First-principles data

crystal; space group; system; theory; remark; mean electron effective mass [m_e]
CdSiPAs; Cc; -; PBEsol; -; 0.35
HfZrS3Se; C2/m; -; r2SCAN+D3(BJ); doubtful; 0.59
rhombohedral LaGaO3; R-3c; -; r2SCAN; -; 0.48
ordered AlP0.25As0.5Sb0.25; I-42m; -; r2SCAN; -; 0.26
ScSbSeTe2; C2/m; -; HISS+SOC; -; 0.57
MnMg2I4Br2; C2/m; -; rVV10; doubtful; 1.79
Ba2MgF6; P-3m1; -; vdW-DF2; doubtful; 0.89
CrSeI; Pmmn; -; r2SCAN+rVV10; doubtful; 0.79
Ge3AsP2; C2/m; sheet, 1 layer; LDA; -; 0.25
InGeTe3; P-31m; -; HISS; -; 0.37
NaCuTiF6; P312; -; PBEsol; -; 4.91
Ca2HgBr6; C2/m; sheet, 4 layers; rVV10; -; 0.40
Ba5SSe4; Immm; -; LDA; doubtful; 0.40
N2S3Cl2; P21; sheet, 3 layers; rVV10; -; 1.09
SnCdSCl2; Cmcm; -; TASK; -; 0.67
BaSr3Bi2S; I4mm; -; r2SCAN; -; 0.12